Simulation summary

formula; space group; system; observed; theory; remark; mean electron effective mass [m_e]
BiSb3Se4Te2; R3m; -; -; PBE+D3(BJ); doubtful: the gap is so narrow that the bands may be inverted; 0.15
Bi2GaInS6; P-6m2; +3% uniaxial strain along [0001], other dimensions held; -; DFT (PBEsol); -; 0.42
Bi2TiWO8; C2; +2.4% uniaxial strain along [010]; -; DFT (PBE); -; 0.87
CuBiO2; Immm; -2.25% biaxial strain in the (010) plane, other dimensions held; -; DFT (PBEsol); -; 0.34
ordered Sn0.25Si0.75O2; P2/m; -; -; vdW-DF; -; 0.47
NaSi; C2/c; +1.6% biaxial strain in the (001) plane; -; DFT (PBEsol); -; 0.29
Ba2ZrTiO6; Pmm2; -; -; DFT (PBE); -; 0.73
HgBe3S2Se2; Pmm2; -; -; r2SCAN+D3(BJ); -; 0.30
W2Mo2S3Se5; Pm; +2.4% biaxial strain in the (001) plane; -; DFT (LDA); doubtful; 0.59
BN; F-43m; at 3 GPa; -; DFT (PBEsol); -; 0.38
cubic CaTiO3; -; at 3 GPa; -; DFT (PBE); -; 0.54
Sr2ZrSnO6; Pmm2; -; -; DFT (PBE); -; 0.31
Ta2O5; Cm; +2.25% shear strain between [001] and [010]; -; DFT (LDA); -; 2.58
In3GaSe3S; P3m1; -3% biaxial strain in the (0001) plane; -; PBE+D3; -; 0.12
Pb2SnTiO6; P4/mmm; at 2 GPa; -; DFT (PBEsol); doubtful; 0.70
β-quartz SiO2; -; -2% biaxial strain in the (0001) plane; SiO2 (amorphous): electron mass 0.5 m_e (film, tunnelling effective mass, thermally grown thin oxide, Fowler-Nordheim tunnelling); DFT (PBE); -; 0.52
Bi2S3; -; sheet; -; DFT (LDA); -; 0.31
TiSiC2; P3m1; -; -; DFT (PBEsol); doubtful; 1.16
ordered GaP0.75As0.25; Amm2; at 1.5 GPa; -; DFT (r2SCAN); -; 0.36
ordered In0.5Ga0.5S; R3m; -; -; PBE+D3(BJ); -; 0.16
GaAl3O6; Cm; +0.8% uniaxial strain along [001]; -; DFT (PBEsol); -; 0.35
Ba2SrTi3O9; P3m1; -; -; DFT (PBE); -; 1.32
8H-SiC; -; +0.8% uniaxial strain along [1-100]; unstrained SiC (alpha, wurtzite, P63mc): electron mass 0.6 m_e (300 K); DFT (PBE); -; 0.38
cubic CsGeCl3; Pm-3m; -; -; AM05; -; 0.16